r²SCAN gives SrSiHF7 (P1, no. 1) a mass per unit volume of 3.11 g/cm3, a decomposition energy ΔEd (compound minus competing phases) of 39 meV atom⁻¹ and a cohesive energy of 4.83 eV per atom.
r²SCAN gives YTiVO6 (P2_1/c, no. 14) a mass per unit volume of 4.74 g/cm3 and a cohesive energy of 6.62 eV per atom.
r²SCAN+rVV10 predicts that (H3O)Ge2HBr2 (P3m1, no. 156) has an E_form of -0.48 eV per atom.
r²SCAN predicts that tolovkite (IrSbS) (P213) (temperature: 300) has a four-phonon contribution to the total scattering rate of heat-carrying phonons at 300 K (BTE, r2SCAN) of 3 % and a thermal-conductivity-weighted median phonon mean free path at 300 K from r2SCAN BTE calculations of 134.9 nm.
r²SCAN+rVV10 predicts that WTeO5 (P21) has a volume per atom of 14.8 Å³/atom.
r²SCAN gives AcAl2Si2 (P-3m1, no. 164) a magnetic moment per atom of 0.00 Bohr magnetons per atom.
HSE06+D3 gives LiMgGa3As4 (P-43m, no. 215) a magnetic moment per atom of 0.00 Bohr magnetons per atom.
r²SCAN+D4 gives CuHgSBr (Pmc21) a me* of 0.29 m_e.
r²SCAN predicts that CaBeAsF (R-3m, no. 166) has a magnetic moment per atom of 0.00 Bohr magnetons per atom.
r²SCAN+rVV10 gives Sn2TeSe (R3m) a mass per unit volume of 6.24 g/cm3, a decomposition energy ΔEd (compound minus competing phases) of 24 meV atom⁻¹ and a cohesive energy of 3.36 eV per atom.
DD-r²SCANH gives KHCl2 (Pnnm) an energy by which the lowest direct gap exceeds the band gap with the DD-r2SCANH functional of 0.00 eV.
r²SCAN predicts that Li2Pt3 (R-3m, no. 166) has an electrical resistivity at 300 K of 5.2 μΩ·cm.
r²SCAN gives Mo3Al2Si4 (C2, no. 5) a magnetic moment per atom of 0.00 Bohr magnetons per atom.
r²SCAN gives NbMo2 (I4/mmm, no. 139) a r2SCAN square-wire resistivity ρ (w = 8 nm, T = 300 K) of 15.7 μΩ·cm.
r²SCAN, from the optical spectrum gives Li3H2 (P6_3/mmc, no. 194) a Drude plasma frequency of 3.68 eV.
HSE gives Rb3TlF6 (P2_1/c, no. 14) a calculated E_gap of 5.74 eV.
r²SCAN+rVV10 gives Cs2KInCl6 (Fm-3m) an E_form of -2.06 eV per atom.
r²SCAN+D4 gives NBrO3 (C2) a ⁷⁹Br NQR frequency of 556.22 MHz.
DD-r²SCANH with spin-orbit coupling gives CsLiCl2 (P4/nmm, no. 129) an energy by which the lowest direct gap exceeds the band gap with the DD-r2SCANH functional of 0.18 eV.
GGA-PBEsol predicts that Sc2AlN (P6_3/mmc, no. 194) has an electrical resistivity at 300 K of 26.9 μΩ·cm.
Boltzmann equation in PET-MAD, on a structure that the potential relaxed and DFT didn't predicts that La2ZnO2Te2 (P42/nmc) (temperature: 300) has a relative coherence contribution to the lattice thermal conductivity at 300 K (BTE, machine-learned potential) of 3 %, a MLIP-BTE ratio of four-phonon to total scattering for heat-conducting modes at T = 300 K of 8 % and a phonon mean free path at 50% cumulative lattice thermal conductivity at 300 K (BTE, machine-learning potential) of 25.4 nm.
r²SCAN+rVV10 gives PdP4S5 (Pbca) a magnetic moment per atom of 0.00 Bohr magnetons per atom.
r²SCAN predicts that MoP2 (I4/mcm, no. 140) has a magnetic moment per atom of 0.00 Bohr magnetons per atom.
HSE06+D3 predicts that CdI2-type PtSe2 has a mass per unit volume of 10.25 g/cm3. In the lab, PtSe2 (P-3m1) shows a density of 9.53 g/cm³.